Computed values

Compound	Space group	Case	Method	Ionization potential [eV]
NiIrAsSe3	Pc	(010) face	r2SCAN	5.00
chalcopyrite ZnGeAs2	-	(110) face	r2SCAN	5.18
BeAs2O6	C2	(20-1) surface	r2SCAN	9.25
InAs3O9	R-3m	(10-11) face	r2SCAN+rVV10	7.83
Cu2SiO3	C2/c	(100) face	r2SCAN	5.19
Al3VO6	R32	(10-14) face	r2SCAN+U	4.82
Li8Ca5MgSi4N12	P2/m	(20-1) face	r2SCAN	3.28
Ga2Te2S	Cc	(010) face	r2SCAN+rVV10	5.58
Cs2CaSiO4	I-4	(100) surface	r2SCAN	4.46
Ba3SrTe2Se2	R-3m	(01-18) face	r2SCAN+rVV10	4.41
CuAl2VN4	I-42m	(110) surface	r2SCAN	6.00
CoGa2O4	Imma	(001) surface	r2SCAN	7.01